Simulation summary

Q: What does CHGNet 0.3.0 (machine-learned potential) give for the (11-20) CuBiS2 surface in R-3m (6.3 Å film)?
A: The surface energy is 0.20 J m-2.

Task: estimate the DFT (LDA) result for a neutral germanium monovacancy (V_Ge) (next to 2 Ge and 2 Sn) in ordered Sn0.25Ge0.75 in Cmcm (32-atom cell, Ge-rich) (remark: doubtful: it includes the strain energy of another functional's geometry).
Answer: E_form 1.82 eV

Task: estimate the hybrid DFT (HSE06) result for Zr8Sn in I4/mmm (remark: doubtful: it includes the strain energy of another functional's geometry).
Answer: ΔH_f -0.15 eV per atom

Q: What does DFT (r2SCAN) give for a neutral nickel monovacancy (V_Ni) (site 2 of 2) in Ni3Se4O10Cl2 in C2/m (38-atom cell) (remark: not the ground state)?
A: The total spin moment per cell is 8 μ_B and the largest local spin magnetic moment μ_spin is 1.669 μ_B.

Task: estimate the PET-MAD-S 1.6 (machine-learned potential) result for substitutional palladium on the iridium site (Pd_Ir) (next to 12 Ir) in RuIr3 in P-6m2 (1 in 27).
Answer: ΔE_sub 0.25 eV

Task: estimate the rMS-RPBEl result for Fe2Pt5Ni3 in P4/mmm.
Answer: DOS within ~0.4 eV of E_F 0.998 states/eV per atom, spin polarisation near the Fermi level -45.17 % and largest local spin magnetic moment μ_spin 3.121 μ_B

Task: estimate the HISS+SOC result for the (11-20) surface plane of KBrF6 (potassium hexafluorobromate(V)) in R-3m (7.7 Å film).
Answer: calculated smallest valence-to-conduction band gap at the same k-point 5.785 eV

Q: What does HISS give for the (11-20) LaCo2 surface in P6/mmm (3.9 Å film)?
A: The calculated band gap is 0.00 eV.

Task: estimate the hybrid DFT (HSE06) result for LaNb2Al4 in I4/mmm.
Answer: calculated band gap 0.00 eV

Task: estimate the DFT (r2SCAN) result for substitutional sulfur on the antimony site (S_Sb) in Th3P4-type Th3Sb4 (1 in 16) (remark: doubtful).
Answer: ΔE_sub -1.23 eV

Task: estimate the DFT (r2SCAN) result for a neutral La vacancy (site 2 of 2) in La2AgIn3 in P3m1 (36-atom cell).
Answer: average outward displacement of the defect's nearest neighbors -0.093 Å and maximum host-atom displacement Δr_max 0.202 Å

Q: What does DFT (r2SCAN) give for the (10-10) NiGaF6 surface in R-3 (7.1 Å film)?
A: The mean nearest-neighbor separation is 1.784 Å, the geometric slab thickness excluding atomic radii is 8.198 Å and the minimum interatomic distance is 1.703 Å.

Task: estimate the DFT (LDA) result for Ag substituting for Pb (5-fold site) in Pb3CdS4 in Imm2 (1 in 9).
Answer: calculated width of the largest electronic gap close to E_F 0.564 eV and calculated gap between the highest occupied and lowest unoccupied levels 0.000 eV

Q: What does hybrid DFT (HSE06) give for a neutral calcium monovacancy (V_Ca) (next to 1 Al, 6 Ca and 7 Mg) in Ca6Mg5Al in C2/m (24-atom cell)?
A: The DOS within ~0.4 eV of E_F is 0.610 states/eV per atom.

Task: estimate the DFT (PBEsol) result for substitutional fluorine on the oxygen site (F_O) (3-fold site) in Rb2H2SeO2Cl4 in Cmc21 (1 in 8).
Answer: total spin moment per cell 1 μ_B and largest local spin magnetic moment μ_spin 0.424 μ_B

Q: What does DFT (r2SCAN) give for a neutral Ru-on-Mg antisite in MgRuO4 in Pnc2 (24-atom cell, from the pure elements)?
A: The E_form is 2.00 eV.

Task: estimate the DFT (r2SCAN) result for Ca2Hf2Ge2O9Cl in P1 (close pair).
Answer: minimum distance between the two chlorine atoms 3.033 Å

Task: estimate the DFT (r2SCAN) result for Mo substituting for Ti in TiIrRhIn in I-4m2 (1 in 8).
Answer: cell parameter a 4.198 Å, length of lattice vector c 7.085 Å, mean dopant-site bond length (CN = 12) 2.817 Å and ΔV/V (per-atom volumes) 0.163 %

Q: What does hybrid DFT (HSE06) give for a (100) thin film of BaPdInSn2 (about 10 Å thick (on the ordered crystal's own axes), with Al for the outermost In)?
A: The E_vac − E_F is 3.63 eV.

Task: estimate the DFT (LDA) result for the (010) surface of MgCdSeTe in Cc (13.2 Å film).
Answer: ionization energy 5.85 eV

Task: estimate the rVV10 result for neutral interstitial copper (Cu_i) in PtS2O8 in C2/m (33-atom cell).
Answer: total spin moment per cell 1 μ_B and largest local spin magnetic moment μ_spin 0.497 μ_B

Q: What does DFT (PBEsol) give for Zr4NiZn3 in P4/mmm?
A: The elastic modulus C33 is 146.1 GPa, the elastic modulus C44 is 32.00 GPa, the ν (Hill average) is 0.392, the polycrystalline P-wave velocity is 4.687 km s⁻¹, the aggregate shear-wave velocity V_S is 1.975 km s⁻¹ and the Debye temperature Θ_D from the average sound velocity is 257.0 K.

Task: estimate the DFT (r2SCAN) result for the (001) CaAlF6 surface in Fm-3m (4.0 Å film).
Answer: surface energy 0.40 J m-2

Q: What does DFT (PBEsol) give for the (100) CePd2Si2 surface in I4/mmm (4.1 Å film)?
A: The surface energy is 1.68 J m-2.